Calculated properties

According to LAK on r2SCAN geometries, an O atom (bonded to 3 In and 1 Zn; to 2 In and 1 Zn without the defect; 3.85 Å from the defect) at interstitial H (charge -1; as a hydroxyl; nearest metals Zn at 2.4 Å, In at 2.6 Å, In at 2.6 Å, In at 2.9 Å and Zn at 3.2 Å) in InGaZnO4 (amorphous, low density, 4.75 g/cm³) (remark: such values missed their lab check; a learned potential made the glass; it may ionize in a larger cell; metals trap two of the electrons, and in HSE06 such forms are almost never as stable as charge +1) has a quadrupole coupling C_Q of ¹⁷O of -2.42 MHz.